According to PBEsol on r²SCAN geometries, the recoil ejection of SiF from the surface of slab of Si(100)-(2×1) with each dimer atom capped by one Cl and 6.8 caps per nm² subsequently exchanged for F (1.18 nm² cell, 0 K, initial velocity along the outward normal given to the whole SiF unit, which is anchored by 3 Si-Si bonds and whose Si sits 1.51 Å below the top atom) (remark: the same calculation in r2SCAN missed its lab check on differences between elements' cohesive energies) has an unrelaxed removal energy of neutral SiF (all atoms fixed) of 6.13 eV.